When one impact of a neutral 25 eV Ar atom on MgO(100) surface without adsorbates (incident along the normal, on a line that passes 1.09 Å from O at the top and 1.11 Å from Mg at the top, slab at 0 K) is calculated with r2SCAN molecular dynamics (remark: the total energy wasn't well conserved; one trajectory, not a mean), the peak recoil kinetic energy of any single Mg atom in the slab is 6.32 eV and the peak recoil kinetic energy of any single O atom in the slab is 4.27 eV.